{"compound": "Ru", "space_group": "P63/mmc", "system": "free-standing 1.41 nm thick (10-10) film, 12 atomic layers, both faces Ru-terminated and cut 0.78 Å above the next layer", "method": "PBEsol on rescaled r2SCAN geometries", "remark": "not checked against measurements", "excess energy with respect to bulk at 0 K [eV atom⁻¹]": 0.409, "excess energy normalized by the nominal surface area at 0 K [J m-2]": 3.44}
{"compound": "InGaZnO₄ quenched into the amorphous state at 3 K ps⁻¹", "system": "Zn atom (bonded to 4 O; 3.53 Å from the defect) at an O vacancy (charge 0; the missing O was bonded to 2 Ga and 2 Zn; nearest metals Ga at 1.5 Å, Zn at 1.8 Å, Zn at 1.9 Å, Ga at 2.4 Å and Zn at 3.5 Å)", "method": "HSE06 on r2SCAN geometries", "remark": "such values missed their lab check; a learned potential made the glass", "⁶⁷Zn quadrupole coupling C_Q (eQV_zz/h) [MHz]": -32.2}
{"compound": "amorphous Ta₂O₅ with 4.7 OH/nm²", "system": "bis(ethylcyclopentadienyl)ruthenium adsorbed on a full inhibitor layer of bis(dimethylamino)dimethylsilane (bound by SiMe2(NMe2)2 + H* → SiC4H12N* + C2H7N; 3.1 per nm²), less one molecule per cell,, surface cell area 1.27 nm²", "method": "transition-state theory on optB88-vdW//r2SCAN+rVV10", "remark": "not checked against measurements; one patch of a glass that a learned potential made; the slab has a lower form; with estimated vibrations", "Arrhenius activation energy E_a,des for desorption of the intact molecule, T = 250 °C [eV]": 0.86, "log10(k_des/s⁻¹) for molecular desorption at 150 °C": 7.9, "log10(k_des/s⁻¹) for molecular desorption at 250 °C": 9.9, "log10(k_des/s⁻¹) for molecular desorption at 350 °C": 11.2}
{"compound": "Mn–Pb pair (neutral atoms, isolated)", "system": "energies in the center-of-mass system, collision at zero impact parameter, lowest state found", "method": "scalar-relativistic CCSD(T)", "remark": "not checked against measurements", "distance of closest approach r_0 at E = 300 eV [Å]": 0.898}
{"compound": "HfO2", "space_group": "Pca21", "system": "Al on Hf's site, charge +1, spin 1, about C1 symmetry, nucleus: O with 1 Al at 1.94 Å and 3 Hf at 2.14 to 2.39 Å, 2.68 Å from the atom with the most spin", "method": "PBEsol on HSE06 geometries", "remark": "a lower, rearranged state exists; the electron may be partly the host's own; the sign means little, as η is near 1", "¹⁷O quadrupole coupling constant [MHz]": -1.02}
{"compound": "gas-phase dissociation Ir(CO)(CNMe) → Ir(CNMe) + CO", "system": "CNMe: methyl isocyanide", "method": "ωB97M-V//ωB97X-D3(BJ)", "remark": "not checked against measurements", "bond strength (BDE, 0 K) [eV]": 2.23}
{"compound": "Ge–H bond scission by OH⁻(aq) in the SiGe model cluster Ge(GeH₃)₂(SiH₃)–H", "system": "adduct-free direct alternative to the lowest reaction path identified, at 1 M etchant with 3 more explicit waters", "method": "LC-ωPBE-D3(BJ)/SMD//B3LYP-D4", "remark": "this method missed its lab check; ωB97M-V's barriers for Ge and SiGe are far above those from measured etch rates", "Gibbs free energy barrier at 25 °C (largest rise from the reactants or any preceding minimum) [kJ mol⁻¹]": 139.1}
{"compound": "parallel-plate capacitor of wurtzite-type Al₀.₆₇Sc₀.₃₃N(0001) with both Al(111) plates grounded", "system": "6 cation layers, ordered zigzag chains of the minority cation, mismatch taken up by straining the fcc Al, abrupt interfaces, no domain walls", "method": "r2SCAN+rVV10", "remark": "not checked against measurements; the film is so thin that its interfaces distort its middle; an electrode reconstructed", "film-center-to-bulk ratio of out-of-plane polarization [%]": 101}
{"compound": "monoclinic (P21/c) ZrO2 with Ti on 6.25% of the cation sites", "system": "clamped to the polar phase's (001) plane at +3% biaxial strain, in its own lowest orientation, one quasi-random Zr30Ti2O64 cell", "method": "r2SCAN+rVV10", "remark": "not checked against measurements", "pseudocubic lattice parameter, shortest axis [Å]": 5.093, "intermediate pseudocubic lattice parameter [Å]": 5.192, "long-axis lattice parameter of the pseudocubic cell [Å]": 5.422}
{"compound": "gaseous WHF2⁺", "system": "triplet, cation of: difluorohydridotungsten", "method": "PBE0-D3(BJ)//ωB97X-D3(BJ)", "remark": "the singlet is spin-contaminated, so the true gap is probably about twice this", "ΔE_elec(singlet − triplet) [eV]": 0.39}
{"compound": "Ir(111), with a quarter layer of O in fcc hollows (2×2)", "system": "surface Ir atom (bonded to 9 Ir, and to C of the adsorbate; 1.2 Å below the adsorbate-free surface's top heavy atom) beside intact adsorbed hexafluoroacetylacetone (enol), coverage 0.98 per nm²", "method": "r2SCAN on r2SCAN+rVV10 geometries", "remark": "a bond of the surface opens", "ground-state Bader charge of Ir [e]": 0.08, "Bader charge of Ir with the core hole (hole charge included) [e]": -0.10}
{"compound": "interstitial H at the coincidence interface of Pnma NiSi(010) with Ta-terminated WC-type TaN(0001)", "system": "one solute per 1.42 nm² of interface, lattice-matched at 5:19 surface cells with a 7.4° twist, mismatch strain of 3.5% and -3% taken up by TaN", "method": "DFT (r2SCAN)", "remark": "this method missed its lab check; an idealized interface, with no sites tried inside the TaN; the host has moments that may be an artifact; the conductor would break within itself first", "free-surface minus interface segregation energy per solute atom (Rice-Wang, negative = embrittling), with the solute on the NiSi fracture surface [eV]": -0.21, "change in ideal work of separation per unit area on solute segregation, solute remaining on the NiSi surface [J m-2]": -0.02}
{"compound": "non-crystalline In–Ga–Zn oxide with [In]:[Ga]:[Zn] = 3:1:2", "system": "no defects, quench #4", "method": "LAK ΔSCF on r2SCAN geometries", "remark": "such values missed their lab check; a learned potential made the glass", "mean O 1s − In 3d core-level binding energy difference minus that of crystalline In₂O₃ [eV]": 0.05, "change in mean [BE(O 1s) − BE(Ga 2p)] vs. crystalline β-Ga₂O₃ [eV]": -0.31, "mean O 1s − Zn 2p core-level binding energy difference minus that of crystalline ZnO [eV]": -0.41}
{"compound": "monoclinic zirconium oxide", "space_group": "P2₁/c, no. 14", "system": "Te_{O} center, O sublattice position coordinated by 3 Zr atoms, mean separation 2.09 Å, total spin magnetization 0 μB (charge state +8), 1 μB (charge state +7)", "method": "DFT (r2SCAN)", "remark": "it has rearranged away from the named sites; one charge is never the lowest (negative U); an unsure charge correction; one vibration describes it poorly; such values missed their lab check", "Huang–Rhys factor on the q = +8 potential energy surface, starting from the q = +7 structure": 54, "effective harmonic phonon energy of the q = +8 potential energy curve in the +8/+7 configuration coordinate diagram [meV]": 31, "Huang–Rhys factor on the q = +7 potential energy surface, starting from the q = +8 structure": 70, "effective harmonic phonon energy of the q = +7 potential energy curve in the +8/+7 configuration coordinate diagram [meV]": 27, "full width at half maximum of the emission band at 0 K for electron capture at charge +8 [eV]": 0.40}
{"compound": "sphalerite zinc(II) selenide", "system": "Ru_{Zn} center, atoms exchanged with reservoirs of the pure elements", "method": "hybrid DFT (HSE06)", "remark": "a hybrid suits this metal reservoir poorly; not checked against measurements", "energy of defect formation with the Fermi level at the gap centre [eV]": 2.97, "most stable charge state with the Fermi level at midgap [e]": 0.00, "defect formation energy ΔH_D,q (q = +2, E_F = E_V) [eV]": 1.69, "defect formation energy ΔH_D,q (q = +1, E_F = E_V) [eV]": 2.01, "defect formation energy ΔH_D,q (q = 0, E_F = E_V) [eV]": 2.97, "defect formation energy ΔH_D,q (q = -1, E_F = E_V) [eV]": 4.63}
{"compound": "Cl at the symmetric Σ9 (221)[11̄0] tilt GB in Rh (fcc)", "system": "on Rh sites, solute coverage 2.31 atoms/nm²", "method": "PBEsol + Landauer transport", "remark": "the same calculation in r2SCAN missed its lab check on pure metals' clean boundaries; may not be converged", "excess specific resistance relative to the clean boundary [fΩ m²]": 0.061, "resistance-area product [fΩ m²]": 0.468, "average probability of electron reflection [%]": 51.3, "ballistic Landauer conductance per unit area [×10¹⁵ S/m²]": 1.095}
{"compound": "4H-SiC", "space_group": "P63mc", "system": "B on C's site, on the quasi-cubic site of C, net spin 1 μB at charge 0 and 0 μB at charge -1", "method": "HISS + one-dimensional multiphonon theory with HSE06 coupling", "remark": "from an extrapolated curve; near or past the s-wave limit, so it only shows fast capture; such values missed their lab check badly, and real capture can be far faster", "hole capture cross section by direct multiphonon emission at 300 K for the defect in charge state -1 [cm²]": 2.2e-13}
{"compound": "Pb2ZrTiO6", "space_group": "R3m", "system": "Nb on Zr's site, with the pure elements as reservoirs", "method": "hybrid DFT (HSE06)", "remark": "a hybrid suits this metal reservoir poorly; not checked against measurements", "energy of defect formation with the Fermi level at the gap centre [eV]": 1.36, "most stable charge state with the Fermi level at midgap [e]": 1, "defect formation energy ΔH_D,q (q = +1, E_F = E_V) [eV]": -0.60, "defect formation energy ΔH_D,q (q = 0, E_F = E_V) [eV]": 2.63, "defect formation energy ΔH_D,q (q = -1, E_F = E_V) [eV]": 6.04}
{"compound": "outward diffusion of O at the Al-terminated γ-TiAl(110) surface", "system": "indices of the four-atom cell, 1.5 O atoms/nm², from its most stable site up to 2.15 Å deep to that on the surface", "method": "rev-vdW-DF2 + harmonic transition-state theory", "remark": "not checked against measurements", "log10 of the rate coefficient in 1/s at 200 °C": 1.5, "log10 of the rate coefficient in 1/s at 300 °C": 3.5, "log10 of the rate coefficient in 1/s at 400 °C": 4.9}
{"compound": "a vacancy of Al paired with O in place of N at the 180° domain wall on (11-20) in wurtzite AlN", "system": "the armchair inversion boundary, charge -2, defect at (0.333, 0.667, 0) and (0.333, 0.667, -0.5) of the non-polar parent's cell, one defect per 107 Å² of wall, wall moving held flat", "method": "PBEsol on r2SCAN+rVV10 geometries", "remark": "not checked against measurements", "domain-wall motion barrier without the defect, for the same wall area [eV]": 1.873}
{"compound": "interstitial H near the interface of Si₃N₄ with GaN of either polarity", "system": "5.4 Å into the GaN from interface 2, the N face, (000-1), of GaN against Si3N4, bonded to 1 Ga + 1 N at charge +1, bonded to 3 Ga at charge -1, Fermi level at the VBM of GaN, against H2 molecules", "method": "DFT (r2SCAN)", "remark": "one site in one model; not checked against measurements", "defect formation energy E_f for q = +1 [eV]": -0.08, "defect formation energy E_f for q = -1 [eV]": 4.24}
{"compound": "bare (0001) surface of α-Al₂O₃", "system": "C atom (in CH3Cl2Si; bonded to 3 H and Si) of reacted SiMeCl3 (split into CH3Cl2Si (on Al and O) and Cl (on Al)), coverage 0.73 × 10¹⁴ cm⁻²", "method": "HSE06 ΔSCF on r2SCAN+rVV10 geometries", "remark": "its lab check passed, but had no case like this; other products may be lower", "C 1s core-electron binding energy (CEBE) from the adsorbate-free substrate's vacuum level on a scale anchored to one measured line [eV]": 289.03}
{"compound": "an isolated pair of neutral Ge and Pt atoms", "system": "lowest electronic state found, relative to the separate atoms", "method": "scalar-relativistic ωB97M-V", "remark": "not checked against measurements", "potential energy of interaction with the atoms 0.35 Å apart [eV]": 8598.5, "potential energy of interaction with the atoms 0.4 Å apart [eV]": 5881.2, "potential energy of interaction with the atoms 0.45 Å apart [eV]": 4150.9, "potential energy of interaction with the atoms 0.5 Å apart [eV]": 2975.4, "potential energy of interaction with the atoms 0.6 Å apart [eV]": 1555.9, "potential energy of interaction with the atoms 0.7 Å apart [eV]": 863.6}
{"compound": "lithium tantalate", "space_group": "R3c, no. 161", "system": "LiNbO₃-type crystal, 1D strain normal to (101̄0), transverse cell dimensions held constant", "method": "DFT (r2SCAN)", "tensile Cauchy stress σ at a strain of 9% [GPa]": 13.2, "tensile Cauchy stress σ at a strain of 9.4% [GPa]": 13.0, "tensile Cauchy stress σ at a strain of 9.8% [GPa]": 12.9, "tensile Cauchy stress σ at a strain of 10.5% [GPa]": 12.7, "tensile Cauchy stress σ at a strain of 12% [GPa]": 12.3}
{"compound": "gaseous CClI3", "system": "name: chlorotriiodomethane", "method": "ωB97M-V without VV10//ωB97X-D3(BJ)", "remark": "not checked against measurements", "isotropic static electronic polarizability [Å^3]": 19.0}
{"compound": "Al–Sn pair (neutral atoms, isolated)", "system": "lowest-energy state found, with respect to the isolated atoms", "method": "scalar-relativistic LDA", "remark": "not checked against measurements", "potential energy of interaction with the atoms 2 Å apart [eV]": -0.452, "potential energy of interaction with the atoms 2.2 Å apart [eV]": -1.837, "potential energy of interaction with the atoms 2.4 Å apart [eV]": -2.568}
{"compound": "zinc-blende SiGe", "system": "V_{Ge}–V_{Si} complex, an ordered alloy, charge -1, spin 1/2, about C1 symmetry, nucleus: Ge with 4 Si at 2.41 to 2.60 Å, 5.32 Å from the atom with the most spin", "method": "DD-PBE0 on HSE06 geometries", "remark": "the ground state is unsure; sensitive to the k-mesh; rough, as it's sensitive to the k-mesh; the isotropic part lacks core polarization", "isotropic ⁷³Ge hyperfine constant [MHz]": -17.0, "anisotropic ⁷³Ge hyperfine coupling constant b (A∥ = a + 2b) [MHz]": -1.47}
{"compound": "α-cristobalite SiO2(101) with 4.9 single silanols per nm²", "system": "Hf atom (in C6H20HfN3O3Sn; bonded to 3 O and N, and to 2 O of the surface) of the adsorbed product of the step Hf-O-H* + Sn(NMe2)4 → Hf-O-Sn(NMe2)3* + HNMe2 (earlier: HfCl4 binds at O-H and loses Cl as HCl, then H2O replaces the grafted group's Cl with OH, releasing HCl (three times)), coverage 0.61 per nm²", "method": "r2SCAN+rVV10", "remark": "the product may have lower forms", "minimum Hf–O bond length [Å]": 1.94, "length of the longest hafnium–oxygen bond [Å]": 2.07, "Hf–N bond length [Å]": 2.51, "d_min(Hf_ads–O_surf) [Å]": 1.96, "longest Hf–O bond length to the surface [Å]": 2.38, "height above the topmost non-hydrogen atom of the adsorbate-free surface [Å]": 1.3}
{"compound": "β-silicon nitride", "system": "Zn_{Si} center, total spin moment of 2 μB in the 0 charge state and 1 μB in the -1 charge state", "method": "HISS", "remark": "such values missed their lab check", "full width at half maximum of the emission band at 0 K for electron capture at charge 0 [eV]": 0.64}
{"compound": "initially clean GaAs(110) with 0.7 adsorbed HF molecules per nm²", "system": "1.35 nm² supercell", "method": "r2SCAN+rVV10", "remark": "from a provisional projection", "mean H-As ICOHP for added H bonded to 1 As [eV]": -6.03, "ICOBI_avg (H–As) for added H with 1 H–As bonds": 0.95}
{"compound": "Al₀.₇₅Sc₀.₂₅N in the flat-layer P6_3/mmc-type hexagonal structure (planarity imposed), 8.33% of cation sites occupied by La", "system": "epitaxially strained to the (0001) plane of the wurtzite phase at +3% biaxial strain, single Al₃₂Sc₁₂La₄N₄₈ SQS", "method": "r2SCAN+rVV10", "remark": "not checked against measurements", "relative energy with respect to the wurtzite film [meV per formula unit]": 176.5}
{"compound": "dissociation of adsorbed cyclo[C(CH₂CH₃)(SiI)CHCHCHCH] into adsorbed EtCp and SiI on the Si-terminated (111) surface of CoSi₂", "method": "optB88-vdW//rev-vdW-DF2", "remark": "the same calculation in rev-vdW-DF2 missed its lab check", "forward barrier E_a,fwd, referenced to the adsorbed reactant [eV]": 0.85}